| Formula | Symmetry | Case | Method | Workfunction [eV] |
|---|---|---|---|---|
| cesium hexabromotungstate(IV) | Fm3̄m, No. 225 | (111) surface, d_slab = 12.2 Å | HSE03 | 4.2 |